Within HISS, Mn4CoPd2Ni (space group I4/mmm) is found to have a net magnetic moment of 2.39 μB/atom. Within DFT (PBEsol), tetragonal RhCo$_{8}$ intermetallic (space group I4/mmm, no. 139) is found to have a net magnetic moment of 1.53 μB/atom. A (10-10) film of IrPt$_{2}$ intermetallic (about 12 Å thick ({211} on the underlying cubic axes), with Ni for the outermost Pt) was studied in DFT (LDA), where its net magnetic moment equals 0.15 μB/atom. Within LDA+U, a sheet of triclinic CoSb$_{2}$O$_{3}$Br$_{2}$ (space group P$\bar{1}$, no. 2) (1 layer) (remark: not the ground state) is found to have a net magnetic moment of 0.38 μB/atom. Within DFT (r2SCAN), a sheet of monoclinic Hf$_{2}$VSnS$_{8}$ (hafnium vanadium tin sulfide) (space group P2/m, no. 10) (1 layer) is found to have a net magnetic moment of 0.08 μB/atom. monoclinic Fe$_{3}$Co$_{8}$NiPd intermetallic (space group Cm, no. 8) was studied in DFT (r2SCAN), where its net magnetic moment equals 1.82 μB/atom. Within DFT (PBEsol), the (100) surface of TbOCl (space group P4/nmm) (3.9 Å film) is found to have a net magnetic moment of 2.00 μB/atom. A (110) slab of tetragonal MnO$_{2}$ (manganese oxide) (space group I4/m, no. 87) (13.7 Å film) was studied in hybrid DFT (HSE06) (remark: not the ground state), where its net magnetic moment equals 1.00 μB/atom. Zr2CrN3 (space group Immm) was studied in r²SCAN+rVV10, where its net magnetic moment equals 0.44 μB/atom. ZrNiAl-type GdPdAl was studied in DFT (PBEsol), where its net magnetic moment equals 2.38 μB/atom. Within hybrid DFT (HSE06), IrPt3Ni3 (space group R-3) is found to have a net magnetic moment of 0.77 μB/atom. Within DFT (r2SCAN), a (110) slab of tetragonal NbV$_{4}$Fe$_{5}$ intermetallic (space group P4/mmm, no. 123) (4.0 Å film) (remark: doubtful) is found to have a net magnetic moment of 0.12 μB/atom. A (110) slab of tetragonal Ta$_{2}$Nb$_{2}$CrN$_{5}$ (tantalum niobium chromium nitride) (space group I4mm, no. 107) (4.3 Å film) was studied in BEEF-vdW (remark: not the ground state), where its net magnetic moment equals 0.22 μB/atom. Within DFT (r2SCAN), orthorhombic FeNiPt$_{5}$ intermetallic (space group Imm2, no. 44) is found to have a net magnetic moment of 0.83 μB/atom. rhombohedral RuCo$_{5}$Ni intermetallic (space group R3m, no. 160) was studied in DFT (r2SCAN), where its net magnetic moment equals 1.53 μB/atom. orthorhombic Fe$_{4}$CoNi$_{3}$B$_{4}$ (iron cobalt nickel boride) (space group Amm2, no. 38) was studied in DFT (PBEsol), where its net magnetic moment equals 0.67 μB/atom.